We ran revPBE+D3(BJ) on MgSn3Zn2O6 [Pm] (remark: doubtful) and found that its hole effective mass m<sub>h</sub>* harmonically averaged over directions is 1.469 m₀.
We ran MACE-MPA-0 (machine-learned potential) on Hf<sub>2</sub>PbBaO<sub>6</sub> [Pmm2] and found that its formation energy is -3.13 eV per atom.
When Rh2O3(II)-type indium oxide is calculated with r²SCAN+D4 (remark: doubtful: it includes the strain energy of another functional's geometry), the formation energy is -1.89 eV per atom. Measurements on In2O3 (Ia-3) find a formation enthalpy of -222.47 kcal/mol, or -1.9294 eV/atom (298 K).
We ran LDA (VWN) on Co3Te4 [Fd-3m] and found that its computed VBM–CBM gap is 0.00 eV.
We ran PBE+D3(BJ) on CuCl<sub>2</sub> (copper(II) chloride) [P-3m1] and found that its formation energy is -0.50 eV per atom. As measured, CuCl2 (C2/m) has a formation enthalpy of -224 kJ/mol (298 K).
We ran PET-OMAD-S (machine-learned potential) on Bi<sub>2</sub>SnTe<sub>4</sub> [Fmmm] and found that its ΔE relative to the I-4m2 configuration is 21.30 meV atom⁻¹.
We ran r²SCAN+SOC on MoW<sub>7</sub> [P-4m2] and found that its computed VBM–CBM gap is 0.00 eV.
When EuO (europium monoxide) [Fm-3m] is calculated with LDA, the Fermi velocity averaged over the Fermi surface is 1.388 10⁵ m/s and the largest local magnetic moment (spin contribution) is 6.666 μ_B. Measurements on it find an ordered moment of 6.9 μB (rock salt, for Eu).